First-principles data

According to DFT (PBE), trigonal As1 Ga6 P5 in P3m1, #156 ((0001)-plane biaxial strain: +1%) has a theoretical energy gap of 0.8 eV.

At the DFT (PBE) level, a sheet of Mo3ReS8 shows a cell length a of 3.195 Å, a cell parameter along the b axis of 11.15 Å, a mean distance to the closest neighbouring atom of 2.397 Å, a geometric thickness (center to center of the outermost atoms) of 3.126 Å, a minimum distance from S to its nearest neighbors of 2.373 Å and a distance from S to its farthest first-shell neighbor of 2.455 Å.

At the DFT (PBE) level, tetragonal O9 Pb3 Si1 Ti2 in P4/mmm, #123 (under 10 GPa pressure) shows a theoretical lowest direct band-gap energy E$_{dir}$ of 1.085 eV.

At the DFT (r2SCAN) level, hexagonal Mo1 S4 V1 in P-6m2, #187 (remark: doubtful: it includes the strain energy of another functional's geometry) shows a ΔH$_f$ of -1.0 eV/atom.

According to PET-MAD-S 1.6 (machine-learned potential), monoclinic Si4 V1 W1 in C2/m, #12 has an incompressibility of 197 GPa.

According to HSE06@PBE, monoclinic Bi1 Sb1 Se3 in Cc, #9 ((100)-plane biaxial strain: +1%) has a theoretical energy gap of 1.2 eV.

According to PBE0, CdI2-type tin(IV) selenide has a theoretical energy gap of 1.6 eV. When SnSe2 (P-3m1) is measured, the band gap is 1.02 eV.

At the DFT (PBEsol) level, AlInCs₂Cl₆ in Fm-3m (on the lattice of Cs2InAlBr6) shows a stiffness matrix element C11 of 17.21 GPa, a stiffness matrix element C12 of 4.30 GPa and a stiffness matrix element C44 of -2.48 GPa.

According to MACE-MPA-0 (machine-learned potential), TiMoN2 in R-3m has a frequency of the lowest Γ-point optical mode (negative values denote imaginary frequencies) of -118.7 cm-1.

At the DFT (PBEsol) level, monoclinic Mg1 O3 Zn2 in C2/m, #12 ((001)-plane biaxial strain: +0.75%) shows a conduction-band effective mass of 0.22 m₀.

According to PET-MAD-S 1.6 (machine-learned potential), Pb2Ti2P3Cl3 in P-6m2 has a ΔH$_f$ of -0.8 eV/atom.

At the DFT (PBEsol) level, rhombohedral In1 O3 Sc1 in R3c, #161 ((0001)-plane biaxial strain: -1.2%) shows a total energy per atom referenced to zero strain of 3.722 meV/atom and a half-trace of the in-plane stress tensor (compression negative) of -3.996 GPa.